Simulation summary

formula  space group  case  theory  result
LiBa3Ta2O9  #164  Nb_Ta center, 1/6 substitution  PBEsol  electronic DOS in a window of about ±0.4 eV centered on the Fermi energy 0.647 states/eV per atom
TiPdAl(10-10) surface  #194  film thickness 7.7 Å  MS-B86bl  vacuum work function 4.67 eV
Zr2RuGa8  #123  Sn_Ga center (site 2 of 3), 1/32 substitution  r²SCAN  electronic DOS in a window of about ±0.4 eV centered on the Fermi energy 0.358 states/eV per atom
Hf2TiTe6  #148  two-dimensional crystal, 2L  rVV10  cleaving energy 0.45 J/m²
Pt4PdAu  #123  neutral Pt_Pd center, 24-atom cell, chemical potentials of the pure elements  PBEsol  formation enthalpy 0.00 eV
Zr2Ni2P3  P-1  Pt substituting for Ni (site 1 of 2), 1 in 8  HSE06  electronic DOS in a window of about ±0.4 eV centered on the Fermi energy 0.299 states/eV per atom
Sr2HfBiO6(0 1 0) surface  #14  film thickness 8.9 Å  r²SCAN  surface formation energy 0.87 J/m²
AuAg(0 0 1) surface  #51  film thickness 10.0 Å  v2-sregTM  electronic DOS in a window of about ±0.2 eV centered on the Fermi energy 0.281 states/eV per atom
VHfTaC3  I4mm  -  PBEsol  incompressibility 293 GPa
delta′-dititanium nitride  -  Se_N center, 1/10 substitution  optB88-vdW  electronic DOS in a window of about ±0.4 eV centered on the Fermi energy 0.581 states/eV per atom
W4CoCuAl10  #47  -  PET-OMat-S (machine-learned potential)  Hill shear modulus 93.71 GPa; E_VRH 232.4 GPa; Poisson's ratio (Hill) 0.240
Ti2NiAl  #139  -  PBEsol  electronic DOS in a window of about ±0.2 eV centered on the Fermi energy 1.129 states/eV per atom; Hill shear modulus 64.01 GPa; E_VRH 166.2 GPa; C11 222.9 GPa; C12 91.74 GPa; C13 112.0 GPa
LaPd2Ga(11-20) surface  #166  film thickness 6.6 Å  rev-vdW-DF2  vacuum work function 3.67 eV
LaYInGa(1 1 0) surface  #99  film thickness 13.0 Å  HSE06  electronic DOS in a window of about ±0.2 eV centered on the Fermi energy 0.525 states/eV per atom
InGaTe  P3m1  (11-20) surface, 6.2 Å film  r²SCAN  mean nearest-neighbour distance 2.843 Å; film thickness measured between the outermost atomic centers 4.314 Å; smallest interatomic separation 2.746 Å
Rb2K2CdP2  #166  Ba_Rb center, 1/8 substitution  r²SCAN  substitutional energy -0.30 eV